{"formula": "RuAl", "sg": "Pm-3m", "case": "dissolved Os, rich limits set by the pure elements or spontaneous vacancies, ignoring other compounds", "xc": "optB86b-vdW on r2SCAN geometries", "remark": "the same calculation in r2SCAN missed its lab check", "equilibrium activation energy of diffusion by Ru vacancies, from its most stable site (Ru-rich) [eV]": 4.16, "equilibrium activation energy of diffusion by Ru vacancies, from its most stable site (Al-rich) [eV]": 2.91}
{"formula": "Ru2Al3", "sg": "I4/mmm", "case": "dissolved Au, Δμi ≤ 0 and vacancy E_f ≥ 0 as the only bounds on the rich limits, no limits from other compounds", "xc": "optB86b-vdW on r2SCAN geometries", "remark": "the same calculation in r2SCAN missed its lab check; this route is in doubt", "equilibrium activation energy of diffusion by Ru vacancies, from its most stable site (Ru-rich) [eV]": 5.40, "equilibrium activation energy of diffusion by Al vacancies, from its most stable site (Ru-rich) [eV]": 2.93, "equilibrium activation energy of diffusion by Ru vacancies, from its most stable site (Al-rich) [eV]": 3.73, "equilibrium activation energy of diffusion by Al vacancies, from its most stable site (Al-rich) [eV]": 6.83}